B2GP-PLYP-D3(BJ)//ωB97X-D3(BJ) run on gas-phase dissociative ionization e⁻ + Me2C=CH2 → CH3C(CH)CH3 + H⁺ + 2 e⁻, parent molecule: isobutene (remark: this method's mean absolute error is over its lab check's limit) finished: thermochemical reaction threshold ΔE(0 K) = 18.30 eV
ωB97M-V//ωB97X-D3(BJ) run on gas-phase dissociative ionization e⁻ + Ni(CO)2(PMe3) → Ni(CO)2⁺ + PMe3 + 2 e⁻ (remark: not checked against measurements; far from the other functionals; the double hybrid and the other functionals disagree) finished: thermochemical reaction threshold ΔE(0 K) = 8.69 eV
B2GP-PLYP-D3(BJ)//ωB97X-D3(BJ) run on dissociative electron ionisation of an isolated TaFCl₃ molecule giving neutral TaCl₃, F⁺ and 2 outgoing electrons (remark: not checked against measurements; a ground state's spin is unsure) finished: thermochemical reaction threshold ΔE(0 K) = 23.23 eV
r2SCAN-D4//ωB97X-D3(BJ) run on ScCl₃⁻ + H₂O channel of dissociative attachment to ScCl₃(OH₂) in the gas phase (remark: not checked against measurements) finished: thermochemical reaction threshold ΔE(0 K) = -0.61 eV
ωB97M-V//ωB97X-D3(BJ) run on gas-phase dissociative electron attachment e⁻ + Si(CH2tBu)F3 → SiF3⁻ + CH2tBu (remark: not checked against measurements) finished: thermochemical reaction threshold ΔE(0 K) = 1.77 eV
ωB97M-V//ωB97X-D3(BJ) run on gas-phase EI fragmentation TaF₄(NH₂) + e⁻ → [TaF₃(NH₂)]⁺ + F + 2e⁻ (remark: not checked against measurements) finished: thermochemical reaction threshold ΔE(0 K) = 13.02 eV
CCSD(T)//ωB97X-D3(BJ) run on the gas-phase ion-pair formation e⁻ + Se(SiMe3)Cl → SeCl⁻ + SiMe3⁺ + e⁻ (remark: not checked against measurements) finished: thermochemical reaction threshold ΔE(0 K) = 7.20 eV
ωB97M-V//ωB97X-D3(BJ) run on gas-phase dissociative ionization e⁻ + Ti(NMe2)(OH)3 → Ti(NMe2)(OH)2 + OH⁺ + 2 e⁻ (remark: not checked against measurements) finished: thermochemical reaction threshold ΔE(0 K) = 17.41 eV
ωB97M-V//ωB97X-D3(BJ) run on gas-phase ion-pair formation e⁻ + SiF3(OSiMe3) → SiF3⁻ + OSiMe3⁺ (rearranged) + e⁻ (remark: not checked against measurements) finished: thermochemical reaction threshold ΔE(0 K) = 9.70 eV
r2SCAN-D4//ωB97X-D3(BJ) run on gas-phase ion-pair formation e⁻ + GaH3(NCMe) → GaH2(NCMe)⁺ + H⁻ + e⁻, NCMe: acetonitrile (remark: not checked against measurements) finished: thermochemical reaction threshold ΔE(0 K) = 8.13 eV
CCSD(T)//ωB97X-D3(BJ) run on EI fragmentation ZrCl₃(NH₂) + e⁻ → [NH₂]⁺ + ZrCl₃ + 2e⁻ (gas phase) (remark: not checked against measurements) finished: thermochemical reaction threshold ΔE(0 K) = 15.40 eV
CCSD(T)//ωB97X-D3(BJ) run on ion-pair production in the gas phase (e + RuH(CO) → CO⁺ + RuH⁻ + e) (remark: not checked against measurements) finished: thermochemical reaction threshold ΔE(0 K) = 15.43 eV
r2SCAN-D4//ωB97X-D3(BJ) run on gas-phase dissociative electron attachment e⁻ + Si(OtBu)2 → Si(OtBu) + OtBu⁻ (remark: not checked against measurements) finished: thermochemical reaction threshold ΔE(0 K) = 2.84 eV
B2GP-PLYP-D3(BJ)//ωB97X-D3(BJ) run on gas-phase ion-pair formation e⁻ + EtSH → CH2CH2SH⁺ (rearranged) + H⁻ + e⁻, parent molecule: ethanethiol (remark: not checked against measurements) finished: thermochemical reaction threshold ΔE(0 K) = 10.37 eV
ωB97M-V//ωB97X-D3(BJ) run on the gas-phase dissociative ionization e⁻ + SeMe2 → SeMe + CH3⁺ + 2 e⁻ (remark: not checked against measurements) finished: thermochemical reaction threshold ΔE(0 K) = 12.33 eV
ωB97M-V//ωB97X-D3(BJ) run on dipolar dissociation (DD) channel e⁻ + TiOBr → O⁻ + [TiBr]⁺ + e⁻ (gas phase) (remark: not checked against measurements; unsure, as CCSD(T) disagrees) finished: thermochemical reaction threshold ΔE(0 K) = 12.34 eV
CCSD(T)//ωB97X-D3(BJ) run on gas-phase EI fragmentation CoClBr₂ + e⁻ → [CoClBr]⁺ + Br + 2e⁻ (remark: not checked against measurements; some of this molecule's thresholds have a large triples correction) finished: thermochemical reaction threshold ΔE(0 K) = 11.84 eV
PBE0-D3(BJ)//ωB97X-D3(BJ) run on gas-phase dissociative electron attachment e⁻ + HfCp2Br → HfCp2 + Br⁻ (remark: not checked against measurements; a ground state's spin is unsure) finished: thermochemical reaction threshold ΔE(0 K) = 1.49 eV
PBE0-D3(BJ)//ωB97X-D3(BJ) run on the gas-phase dissociative ionization e⁻ + TiCpH3 → TiCpH2⁺ (rearranged) + H + 2 e⁻ (remark: not checked against measurements) finished: thermochemical reaction threshold ΔE(0 K) = 8.49 eV
r2SCAN-D4//ωB97X-D3(BJ) run on the gas-phase dissociative ionization e⁻ + TiOI → TiO + I⁺ + 2 e⁻ (remark: not checked against measurements; includes a large, rough spin-orbit shift) finished: thermochemical reaction threshold ΔE(0 K) = 13.60 eV
CCSD(T)//ωB97X-D3(BJ) run on dissociative electron attachment to gas-phase Ru(PH₃) giving Ru⁻ + PH₃ (remark: not checked against measurements; a species has a lower, rearranged form; an atom's spin-orbit lowering may be too small) finished: thermochemical reaction threshold ΔE(0 K) = 0.12 eV
PBE0-D3(BJ)//ωB97X-D3(BJ) run on gas-phase dissociative ionization e⁻ + Ti(OtBu) → Ti⁺ + OtBu + 2 e⁻ (remark: not checked against measurements; a ground state's spin is unsure) finished: thermochemical reaction threshold ΔE(0 K) = 10.47 eV
ωB97M-V//ωB97X-D3(BJ) run on the gas-phase dissociative electron attachment e⁻ + SiCl3(OH) → SiCl3⁻ + OH (remark: not checked against measurements) finished: thermochemical reaction threshold ΔE(0 K) = 2.53 eV
CCSD(T)//ωB97X-D3(BJ) run on gas-phase dissociative ionization e⁻ + GaH2(SiMe3) → GaH2 + SiMe3⁺ + 2 e⁻ (remark: not checked against measurements) finished: thermochemical reaction threshold ΔE(0 K) = 9.24 eV
PBE0-D3(BJ)//ωB97X-D3(BJ) run on the gas-phase dissociative ionization e⁻ + RuO2Br2 → RuOBr2⁺ + O + 2 e⁻ (remark: not checked against measurements) finished: thermochemical reaction threshold ΔE(0 K) = 13.07 eV
CCSD(T)//ωB97X-D3(BJ) run on the gas-phase dissociative ionization e⁻ + SbO2Cl → SbO2⁺ + Cl + 2 e⁻ (remark: not checked against measurements; a ground state's spin is unsure) finished: thermochemical reaction threshold ΔE(0 K) = 12.91 eV
r2SCAN-D4//ωB97X-D3(BJ) run on gas-phase dissociative ionization e⁻ + AlMeCl → AlCl + CH3⁺ + 2 e⁻ (remark: not checked against measurements) finished: thermochemical reaction threshold ΔE(0 K) = 11.75 eV
ωB97M-V//ωB97X-D3(BJ) run on gas-phase dissociative electron attachment e⁻ + 1-C6H12 → CH2CHCH2CH2 + C2H5⁻, parent molecule: 1-hexene (remark: not checked against measurements) finished: thermochemical reaction threshold ΔE(0 K) = 3.97 eV
r2SCAN-D4//ωB97X-D3(BJ) run on gas-phase ion-pair formation e⁻ + WPhF5 → WF5⁻ + Ph⁺ + e⁻ (remark: not checked against measurements) finished: thermochemical reaction threshold ΔE(0 K) = 8.75 eV
r2SCAN-D4//ωB97X-D3(BJ) run on dissociative electron attachment to gas-phase OsH₄ yielding H⁻ and OsH₃ (remark: not checked against measurements) finished: thermochemical reaction threshold ΔE(0 K) = 2.33 eV
CCSD(T)//ωB97X-D3(BJ) run on gas-phase dissociative electron attachment e⁻ + SiHMe(OEt) → SiHMe⁻ + OEt (remark: not checked against measurements; a structure keeps a stray imaginary mode) finished: thermochemical reaction threshold ΔE(0 K) = 3.07 eV
CCSD(T)//ωB97X-D3(BJ) run on gas-phase dissociative ionization e⁻ + SiHEt → SiH⁺ + C2H5 + 2 e⁻ (remark: not checked against measurements) finished: thermochemical reaction threshold ΔE(0 K) = 10.83 eV